Simulation summary

| Compound | Space group | Theory | Volume [Å³ per atom] |
|---|---|---|---|
| Pd3In | Pm-3m | DFT (r2SCAN) | 16.0 |
| Ag2NaBr2Cl | Cmc2_1 | r2SCAN+rVV10 | 29.5 |
| Pt6Ni5W | Immm | DFT (r2SCAN) | 13.4 |
| LaCu3Ti4O12 | Im-3 | r2SCAN+U | 10.4 |
| Zn9NiMn2 | P-1 | DFT (r2SCAN) | 13.6 |
| Pb5RaS6 | C2/m | r2SCAN+rVV10 | 27.8 |
| Ir9TaSc2 | P4/mmm | DFT (r2SCAN) | 15.0 |
| AlBiBa2Te5 | Cmc2_1 | r2SCAN+rVV10 | 36.0 |